First-principles data

- Bi2SnSe4 (R-3m): HSE06 with spin-orbit coupling topological band gap by HSE06 0.00 eV
- hafnium sulfide (HfS$_5$) (Cmcm, orthorhombic): HSE06 with spin-orbit coupling topological band gap by HSE06 0.00 eV